transition-state theory on rev-vdW-DF2//r2SCAN+rVV10 run on amorphous SiO2 with 4.1 OH per nm², reaction O-[C6H12BO2]* + MoCl5 → O-MoCl4* + [C6H12BO2]Cl at a full inhibitor layer of pinacolborane (bound by HBpin + H* → BC6H12O2* + H2; 2.8 per nm²), less one molecule per cell,, 1.45 nm² cell, gas at 10 Pa (remark: not checked against measurements; one patch of a glass that a learned potential made; the slab has a lower form; with estimated vibrations) finished: log10[k(400 °C)/s⁻¹] for the adsorbed precursor state reacting = -1.3